Simulation summary

triclinic TiVO₃ in P1, No. 1, Pt_Ti (site 3 of 4), substitution level 1/8 / PBEsol (remark: not the ground state; doubtful) / D(E) averaged from about 0.4 eV below to about 0.4 eV above E_F 0.516 states/eV per atom / near-E_F spin polarization 25.74 % / largest single-site spin moment (m_max) 1.426 μ_B
AlB2-type manganese diboride, substitutional vanadium impurity at the manganese site, substitution level 1/8 / r²SCAN / D(E) averaged from about 0.4 eV below to about 0.4 eV above E_F 0.229 states/eV per atom / near-E_F spin polarization -39.59 % / M_tot per cell 1.438 μ_B / largest single-site spin moment (m_max) 3.098 μ_B